Computed values

Within r2SCAN+D3(BJ)+SOC, monoclinic TaNbCSe2 (C2/m) is found to have a D(E) averaged from about 0.4 eV below to about 0.4 eV above EF of 0.220 states/eV per atom.
Within HSE06, TaNb3Mo3Pt (Pmmm) is found to have a D(E) averaged from about 0.4 eV below to about 0.4 eV above EF of 0.509 states/eV per atom, a maximum phonon frequency at Γ (simulation cell) of 265.2 cm⁻¹ and a mixing energy relative to Nb4Mo3Pt and Ta4Mo3Pt in the Pmmm structure of -1.040 meV per atom.